BEEF-vdW on rev-vdW-DF2 geometries run on bare Co(0001) surface, ordered monolayer of the thiol C4H10S (R-SH → RS* + ½ H2, R = butyl), 1-molecule cell, 4.76 molecules/nm² (remark: this kind of calculation missed its lab check; such changes were mostly too negative) finished: change in work function on coating = -1.71 eV
rev-vdW-DF2 run on bare anatase TiO2(101), ordered monolayer of the amine C18H39N (R-NH2 → RNH2*, R = octadecyl), 2.58 molecules per nm², 1 per cell (remark: this kind of calculation missed its lab check; such changes were mostly too negative) finished: change in work function on coating (the step in the vacuum level, with no band bending) = -1.81 eV
rev-vdW-DF2 run on clean α-Al₂O₃(0001) surface, ordered monolayer of the amine C10H6F17N (R-NH2 → RNH2*, R = 1H,1H,2H,2H-perfluorodecyl), 1-molecule cell, 2.56 molecules/nm² (remark: this kind of calculation missed its lab check; such changes were mostly too negative) finished: change in work function on coating (the step in the vacuum level, with no band bending) = -2.03 eV
BEEF-vdW on rev-vdW-DF2 geometries run on bare W(110) surface, ordered monolayer of the phosphonic acid C8H19O3P (R-PO(OH)2 → RPO3H* + ½ H2, R = octyl), 1-molecule cell, 3.54 molecules/nm² (remark: this kind of calculation missed its lab check; such changes were mostly too negative) finished: change in work function on coating = -2.08 eV